* NO2Si (Cmc21): DFT (r2SCAN) crystallographic density Dx 2.41 g cm⁻³, energy relative to competing phases 39 meV atom⁻¹, cohesive energy (E_coh) 6.02 eV atom⁻¹
* Co11Si5V4 (I4/m): DFT (r2SCAN) crystallographic density Dx 7.46 g cm⁻³, energy relative to competing phases -8 meV atom⁻¹, cohesive energy (E_coh) 5.13 eV atom⁻¹, Fermi-level density of states 0.41 per eV per atom
* BK2LiN2 (I4/mmm): DFT (r2SCAN) crystallographic density Dx 1.95 g cm⁻³, energy relative to competing phases 87 meV atom⁻¹, cohesive energy (E_coh) 3.78 eV atom⁻¹
* KNaTe (Pnma): DFT (PBE) crystallographic density Dx 3.02 g cm⁻³, energy relative to competing phases -27 meV atom⁻¹, cohesive energy (E_coh) 2.47 eV atom⁻¹
* CrAsO4 (I41md): r2SCAN+U crystallographic density Dx 5.51 g cm⁻³, energy relative to competing phases 7 meV atom⁻¹
* CFeY (P42/mmc): DFT (r2SCAN) crystallographic density Dx 5.44 g cm⁻³, energy relative to competing phases 25 meV atom⁻¹, cohesive energy (E_coh) 5.75 eV atom⁻¹, Fermi-level density of states 0.42 per eV per atom
* WRe2O6 (Pbcn): DFT (r2SCAN) crystallographic density Dx 11.40 g cm⁻³, energy relative to competing phases 50 meV atom⁻¹, cohesive energy (E_coh) 6.26 eV atom⁻¹, Fermi-level density of states 0.10 per eV per atom
* magnesium indium sulfide (P3m1): DFT (r2SCAN) crystallographic density Dx 3.72 g cm⁻³, energy relative to competing phases 81 meV atom⁻¹, cohesive energy (E_coh) 3.58 eV atom⁻¹; vs measured: MgIn2S4 (spinel, Fd-3m): density 4.132 g/cm³ (X-ray density)
* Al3V7 (I4/m): DFT (r2SCAN) crystallographic density Dx 5.08 g cm⁻³, energy relative to competing phases 21 meV atom⁻¹, cohesive energy (E_coh) 4.61 eV atom⁻¹, Fermi-level density of states 0.81 per eV per atom
* InTeCl (Pnnm): r2SCAN+rVV10 crystallographic density Dx 4.82 g cm⁻³, energy relative to competing phases 1 meV atom⁻¹, cohesive energy (E_coh) 3.01 eV atom⁻¹
* Sb3O2ClF4 (P-1): r2SCAN+rVV10 crystallographic density Dx 4.61 g cm⁻³, energy relative to competing phases 23 meV atom⁻¹, cohesive energy (E_coh) 3.86 eV atom⁻¹
* LaZn13 (Fm-3c): r2SCAN+rVV10 crystallographic density Dx 7.62 g cm⁻³, energy relative to competing phases -18 meV atom⁻¹, cohesive energy (E_coh) 2.12 eV atom⁻¹, Fermi-level density of states 0.23 per eV per atom
* Ba3GeHf2O9 (P-3m1): DFT (r2SCAN) crystallographic density Dx 8.04 g cm⁻³, energy relative to competing phases 31 meV atom⁻¹, cohesive energy (E_coh) 6.46 eV atom⁻¹
* Cs2Pd3Se4 (Fmmm): DFT (r2SCAN) crystallographic density Dx 5.62 g cm⁻³, energy relative to competing phases -84 meV atom⁻¹, cohesive energy (E_coh) 3.51 eV atom⁻¹
* Mn6Ni16Si7 (Fm-3m): DFT (r2SCAN) crystallographic density Dx 7.22 g cm⁻³, energy relative to competing phases -41 meV atom⁻¹, cohesive energy (E_coh) 4.88 eV atom⁻¹, Fermi-level density of states 0.56 per eV per atom
* F4NiTl2 (I4/mmm): r2SCAN+U crystallographic density Dx 7.83 g cm⁻³, energy relative to competing phases -12 meV atom⁻¹
* LiMgPt2 (I4/mmm): DFT (r2SCAN) crystallographic density Dx 12.09 g cm⁻³, energy relative to competing phases 32 meV atom⁻¹, cohesive energy (E_coh) 4.41 eV atom⁻¹, Fermi-level density of states 0.27 per eV per atom
* IrSnBi3Br2 (C2/m): DFT (PBE) crystallographic density Dx 7.32 g cm⁻³, energy relative to competing phases 16 meV atom⁻¹, cohesive energy (E_coh) 3.32 eV atom⁻¹
* silicon carbide (P-6m2): DFT (PBE) crystallographic density Dx 3.11 g cm⁻³, energy relative to competing phases 120 meV atom⁻¹, cohesive energy (E_coh) 6.29 eV atom⁻¹; vs measured: SiC (moissanite, P63mc): density 3.22 g/cm³ (synthetic); SiC (zincblende, F-43m): cohesive energy 6.15 eV per atom
* YFe3Co2 (P6/mmm): DFT (PBE) crystallographic density Dx 7.19 g cm⁻³, energy relative to competing phases 14 meV atom⁻¹, cohesive energy (E_coh) 4.92 eV atom⁻¹, Fermi-level density of states 0.98 per eV per atom
* B2Mn2W (I4/m): DFT (r2SCAN) crystallographic density Dx 10.50 g cm⁻³, cohesive energy (E_coh) 5.71 eV atom⁻¹, Fermi-level density of states 0.456 per eV per atom
* Ta5Os2Cu (I4/mmm): DFT (PBE) crystallographic density Dx 17.02 g cm⁻³, energy relative to competing phases 100 meV atom⁻¹, cohesive energy (E_coh) 7.81 eV atom⁻¹, Fermi-level density of states 0.35 per eV per atom
* HoNbO6Sr2 (I4/m): DFT (r2SCAN) crystallographic density Dx 6.26 g cm⁻³, energy relative to competing phases 15 meV atom⁻¹
* CrInO3 (R-3): r2SCAN+U crystallographic density Dx 6.36 g cm⁻³, energy relative to competing phases 42 meV atom⁻¹
* Al3PS3 (Cm): r2SCAN+rVV10 crystallographic density Dx 2.33 g cm⁻³, energy relative to competing phases 33 meV atom⁻¹, cohesive energy (E_coh) 4.51 eV atom⁻¹
* MnNaSe2 (P3m1): r2SCAN+rVV10 crystallographic density Dx 4.00 g cm⁻³, energy relative to competing phases 199 meV atom⁻¹, cohesive energy (E_coh) 3.31 eV atom⁻¹, Fermi-level density of states 0.36 per eV per atom
* AgFe2O4 (R3m): DFT (r2SCAN) crystallographic density Dx 5.81 g cm⁻³, energy relative to competing phases 155 meV atom⁻¹, cohesive energy (E_coh) 4.47 eV atom⁻¹
* RbBi2F7 (Cmmm): DFT (r2SCAN) crystallographic density Dx 5.54 g cm⁻³, energy relative to competing phases 41 meV atom⁻¹, cohesive energy (E_coh) 3.83 eV atom⁻¹
* Co4Ge5V4 (P-43m): DFT (r2SCAN) crystallographic density Dx 7.46 g cm⁻³, energy relative to competing phases 271 meV atom⁻¹, cohesive energy (E_coh) 4.46 eV atom⁻¹, Fermi-level density of states 0.37 per eV per atom
* GdFeO3-type bismuth manganite: r2SCAN+U crystallographic density Dx 8.56 g cm⁻³; vs measured: BiMnO3 (perovskite): density 8.43 g/cm³ (from unit-cell volume)
* Hf3Zr2Ge3 (P63/mcm): DFT (r2SCAN) crystallographic density Dx 10.06 g cm⁻³, energy relative to competing phases 22 meV atom⁻¹, cohesive energy (E_coh) 6.04 eV atom⁻¹, Fermi-level density of states 0.41 per eV per atom
* Cd2Se4Sn (P2221): r2SCAN+rVV10 crystallographic density Dx 5.36 g cm⁻³, energy relative to competing phases 30 meV atom⁻¹, cohesive energy (E_coh) 2.99 eV atom⁻¹